Computed values

At the RPBE//rev-vdW-DF2 level, the reaction Ru(PhEt)(chd)* → Ru(PhEt)* + chd* on Ru(0001) (PhEt: ethylbenzene, chd: 1,3-cyclohexadiene) (remark: the path may rise further; only an estimate, as no saddle converged; the reactant is unbound in this method, so this means little) shows an activation barrier relative to the adsorbed reactant of 1.70 eV.

According to r2SCAN+rVV10//rev-vdW-DF2, scission of surface-bound Al(CH3)Cl into surface-bound AlCl and CH3 on Mo(111) (remark: the same calculation in rev-vdW-DF2 missed its lab check) has an activation barrier relative to the adsorbed reactant of 0.53 eV.